CCHC(C)O adsorbed on Ru(10-11); RPBE//rev-vdW-DF2 (remark: the same calculation in rev-vdW-DF2 missed its lab check); formation energy (against CH4(g), H2O(g) and H2(g)): 5.39 eV
a-HfO₂ with a surface OH coverage of 6.7 per nm², bis(ethylcyclopentadienyl)ruthenium adsorbed on a full inhibitor layer of aniline (bound by aniline + OH* → C6H6N* + H2O; 4.2 per nm²), less one molecule per cell,, 1.19 nm² surface unit cell, gas-phase pressure of 10 Pa; transition-state theory on ωB97M-V//r2SCAN+rVV10 (remark: not checked against measurements; one patch of a glass that a learned potential made; with estimated vibrations); log10 of the equilibrium fractional coverage by the intact molecule, ignoring reactions (250 °C): -6.2
BI₃ adsorbed on the Mo(110) surface; optB88-vdW//rev-vdW-DF2 (remark: the same calculation in rev-vdW-DF2 missed its lab check; some starts fell apart, so it may be short-lived); adsorption energy (negative if bound): -1.49 eV; formation energy (against HI(g), BH3(g) and H2(g)): -3.18 eV
diamond cubic Si (space group Fd-3m), Ge on Si's site next to Zn on Si's site, charge +1, spin 3/2, about C3v symmetry, nucleus: Si with 4 Si at 2.35 to 2.36 Å, 3.82 Å from the atom with the most spin, mean of 3 alike; PBEsol on HSE06 geometries (remark: the ground state is unsure; probably depends on the cell's size; sensitive to the k-mesh; the isotropic part lacks core polarization); isotropic ²⁹Si hyperfine coupling a: -0.87 MHz; axial ²⁹Si hyperfine coupling b (A∥ = a + 2b): -1.08 MHz
aqueous germanium–hydrogen bond oxidation in the Ge(SiH₃)(OH)₂–H cluster model of SiGe with HO₂⁻ as the oxidizing agent, extra explicit H2O: 3, etchant: 1 mol/L, mechanism: one-step oxidation; ωB97M-V/SMD//B3LYP-D4 (remark: this method missed its lab check; probably too high, as this functional overestimates saddles with a long O-O bond); Gibbs energy of the transition state relative to the separated reactants (Ge-O forms, H-O forms, Ge-H breaks and O-O breaks, 25 °C): 100.9 kJ/mol
gaseous chlorodimethylaluminium dimer ([AlMe2Cl]2), C atom (bonded to 3 H and Al; one of 4 alike), isolated molecule; r2SCAN+rVV10; bond length C-H: 1.09 Å; bond length C-Al: 1.94 Å
Co at the Rh(111)/TiN(111) coincidence interface with N-terminated TiN, Γ = 1/1.00 atoms/nm², 16:13 interface supercell, twisted by 13.9°, TiN lattice strained -0.4% and -0.4%; GGA-PBEsol (remark: not checked against measurements; an idealized interface, with no sites tried inside the TiN); segregation energy from a substitutional site in bulk Rh (negative if bound) (most stable site): -0.27 eV
InAs cluster model InCl₂(H₂O)-AsH₂ in the intermediate state of its In–As bond-breaking reaction with OH⁻ in water, 3 further explicit waters, etchant at 1 mol/L, hydrolysis; at this point: with the bond whole and no new group other than water on the metal; ωB97M-V/SMD//B3LYP-D4; In-As Wiberg bond order (bond to the leaving group): 0.41; intrinsic atomic orbital charge on the central In: 1.22 e; intrinsic atomic orbital charge on the leaving As: 0.25 e